First-principles data

A Ga atom (bonded to 4 O at 1.83 to 1.88 Å) (the higher in coupling of 2 such) in amorphous InGaZnO4 with a low mass density of 4.75 g cm⁻³ (sample 3, generated by quenching, no defect introduced) was studied in LAK on r²SCAN geometries (remark: such values missed their lab check; a learned potential made the glass; the sign means little, as η is near 1), where its nuclear quadrupole coupling constant C_Q of ⁷¹Ga equals 16.8 MHz.

Within LAK on r²SCAN geometries, a Ga atom (bonded to 5 O; 3.84 Å from the defect) at an O vacancy (charge +2; the missing O was bonded to 3 In and 1 Ga; nearest metals In at 2.2 Å, Ga at 2.3 Å, In at 2.5 Å, In at 2.6 Å and Ga at 3.8 Å) in amorphous In-Ga-O with In:Ga = 1:1 (remark: such values missed their lab check; a learned potential made the glass) is found to have a nuclear quadrupole coupling constant C_Q of ⁷¹Ga of 22.8 MHz.

Within LAK on r²SCAN geometries, a Ga atom (bonded to 5 O at 1.86 to 2.03 Å) in amorphous Ga2O3 (sample 4, generated by quenching, no defect introduced) (remark: such values missed their lab check; a learned potential made the glass) is found to have a nuclear quadrupole coupling constant C_Q of ⁷¹Ga of 11.5 MHz.

Within DFT (r2SCAN), a Ga atom (bonded to 4 O; 3.20 Å from the defect) at interstitial H (charge -1; as H on metal; nearest metals Ga at 1.5 Å, In at 3.0 Å, In at 3.0 Å, Ga at 3.1 Å and Ga at 3.2 Å) in amorphous In-Ga-O with In:Ga = 1:2 (remark: such values missed their lab check; a learned potential made the glass; usually not the lowest form at this charge) is found to have a nuclear quadrupole coupling constant C_Q of ⁷¹Ga of 15.3 MHz and an asymmetry parameter of the nuclear quadrupole interaction of 0.27.

A Ga atom (bonded to 4 O; 3.66 Å from the defect) at interstitial H (charge -1; as a hydroxyl; nearest metals Zn at 2.5 Å, Zn at 2.5 Å, Zn at 2.5 Å, Ga at 3.2 Å and Ga at 3.2 Å) in amorphous indium gallium zinc oxide with an atomic ratio of In:Ga:Zn = 1:2:1 was studied in LAK on r²SCAN geometries (remark: such values missed their lab check; a learned potential made the glass; metals trap two of the electrons, and in HSE06 such forms are almost never as stable as charge +1; includes a lasting rearrangement of the glass), where its nuclear quadrupole coupling constant C_Q of ⁷¹Ga equals 13.3 MHz.

Within LAK on r²SCAN geometries, a Ga atom (bonded to 4 O at 1.81 to 1.93 Å) in amorphous indium gallium zinc oxide with an atomic ratio of In:Ga:Zn = 1:3:2 (sample 2, generated by quenching, no defect introduced) (remark: such values missed their lab check; a learned potential made the glass) is found to have a nuclear quadrupole coupling constant C_Q of ⁷¹Ga of 19.1 MHz.